Computed values

| compound | space group | functional | remark | result |
|---|---|---|---|---|
| In2CdSr3 | P4/mmm | rev-vdW-DF2 | doubtful: it includes the strain energy of another functional's geometry | formation energy -0.43 eV/atom |
| MnS2 | P-3m1 | PBEsol+SOC | - | net magnetic moment 0.98 μB/atom |